At the GGA-PBEsol level, MgZnSe2 in Pmn21 shows a volume of 24.2 Å³ per atom.
According to r²SCAN, trigonal Al3Cu5Ru4 in P3m1 has a volume of 12.9 Å³ per atom.
According to rVV10, triclinic C6H8B2Se4 in P-1 (remark: doubtful) has a mean electron mass of 2.16 electron masses.
According to TASK, tetragonal AlRu2Ta2 in P4/mbm has a density of states within about 0.2 eV of the Fermi level of 0.620 states/eV per atom.
At the r²SCAN level, monoclinic Ti3Zr2Ge4 in P21/c (at 2 GPa) shows a volume of 16.8 Å³ per atom.
At the HSE level, Li8TeSe3O16 in P2 shows a calculated band gap of 4.28 eV.
At the LDA level, hexagonal PdCaAs in P-6m2 shows an energy of formation of -0.99 eV per atom.
At the GGA-PBEsol level, tetragonal Pb2HfSrO6 in P4mm shows a mean electron mass of 0.25 electron masses.
According to GGA-PBEsol, tetragonal K2TeCl4I2 in I4/mmm has an energy of formation of -1.16 eV per atom.
At the HSE level, cubic Pd7Ir in Fm-3m shows a calculated band gap of 0.00 eV.
According to r2SCAN+rVV10, monoclinic Sn2ZrS2Se4 in Cm (remark: doubtful: it includes the strain energy of another functional's geometry) has an energy of formation of -0.84 eV per atom.
At the r²SCAN level, PbNbNO2 in P4/mmm (at 6 GPa) shows a lattice constant a of 3.988 Å, a lattice constant c of 4.094 Å, a density of 8.829 g/cm³, a mean distance to the nearest neighbour of 2.170 Å, a shortest distance from N to its first shell of neighbours of 2.047 Å and a longest distance from N to its first shell of neighbours of 2.047 Å.
According to r2SCAN+rVV10, triclinic Mo2TiHfO10 in P-1 (+0.8% [001] uniaxial strain) has an energy relative to the unstrained cell of 0.748 meV/atom and a uniaxial stress, positive in tension of 2.100 GPa.
According to HSE12, orthorhombic CoRh2Ta in Ama2 (using the WRh2Co cell parameters) has a calculated band gap of 0.00 eV.
When Zn2SiO4 (willemite, R-3) at ambient pressure is measured, the band gap is 5.4 eV. At the r2SCANh level, Zn2SiO4 phase II (at 7.5 GPa) shows a calculated smallest direct gap of 4.585 eV.
At the PET-MAD-S 1.6 (machine-learned potential) level, orthorhombic IrTaP in Pnma shows a volume of 14.3 Å³ per atom.
Experimentally, unstrained Zn4P6N12S (cubic, I-43m) has a = 8.227 Å and a density of 3.86 g/cm³ (X-ray density from lattice parameter). At the r²SCAN level, Zn4P6N12S in I-43m (-1.5% uniaxial strain along [111]) shows a lattice constant a of 8.148 Å, a density of 3.977 g/cm³, a mean distance to the nearest neighbour of 1.722 Å, a shortest distance from P to its first shell of neighbours of 1.622 Å, a longest distance from P to its first shell of neighbours of 1.628 Å and a mean transverse strain of 0.373 %.
At the GGA-PBEsol level, cubic HgBe3S4 in P-43m shows a mean electron mass of 0.21 electron masses.
At the optPBE-vdW level, tetragonal Mn4KAs3 in P4/mmm (remark: doubtful: it relaxed to a cell whose proportions differ from the given one's by over 8%) shows an energy of formation of -0.21 eV per atom.
At the r²SCAN level, orthorhombic CrV2TiN4 in Imma (Imma chemical order, 62% hetero-pairs) (remark: doubtful: it includes the strain energy of another functional's geometry) shows an energy of formation of -1.26 eV per atom.
According to rVV10, trigonal TiMo2WSe8 in P3m1 has an elastic constant C33 of 53.93 GPa, an elastic constant C44 of 10.87 GPa and a Poisson's ratio (Hill average) of 0.265.
At the rMS-RPBEl level, triclinic Sn3SiC2 in P1 (at 5 GPa) shows a density of states within about 0.2 eV of the Fermi level of 0.126 states/eV per atom.
According to GGA-PBEsol, trigonal SrNa2Se2 in P-3m1 has a lowest optical phonon at the zone centre (negative if imaginary) of 90.57 cm⁻¹, a mean electronic relative permittivity of 4.547, a long-wavelength refractive index (mean over directions) of 2.132 and a birefringence (extraordinary less ordinary index) of -0.034.
At the HSE level, monoclinic Ni10Mg2As3P in C2 shows a calculated band gap of 0.00 eV.
According to MACE-MPA-0 (machine-learned potential), rhombohedral SnLa4Mg3 in R-3m has an elastic constant C44 of 15.12 GPa, a Poisson's ratio (Hill average) of 0.305, a longitudinal speed of sound in a polycrystal of 3.548 km/s, a transverse speed of sound in a polycrystal of 1.881 km/s and an elastic Debye temperature of 199.7 K.
At the DD-PBE0 level, triclinic Cu4SiGeS6 in P1 shows a calculated smallest direct gap of 1.118 eV.
According to GGA-PBEsol, monoclinic HgZnBeSe3 in Cm has a hole mass (harmonic mean over directions) of 0.225 m_e.
According to r2SCANh, Cd2Hg3Se2TeS2 in Pm (at 3 GPa) has a calculated smallest direct gap of 0.552 eV.
At the PET-OMat-S (machine-learned potential) level, rhombohedral Ba4Se3 in R-3m shows a lowest optical phonon at the zone centre (negative if imaginary) of 31.63 cm⁻¹.
According to r²SCAN, Os5Ir in Amm2 (remark: doubtful: it includes the strain energy of another functional's geometry) has an energy of formation of -0.01 eV per atom.
According to SevenNet-l3i5 (machine-learned potential), Ba2NbSnO6 in P4/mmm has a shear modulus (Hill average) of 72.71 GPa, a Young's modulus (Hill average) of 179.7 GPa, an elastic constant C11 of 210.5 GPa, an elastic constant C12 of 70.57 GPa, an elastic constant C13 of 53.71 GPa and an elastic constant C33 of 242.1 GPa.
According to rVV10, triclinic C26H16 in P-1 (at 1.5 GPa) (remark: doubtful: the cell isn't fully relaxed) has a lowest optical phonon at the zone centre (negative if imaginary) of 56.64 cm⁻¹.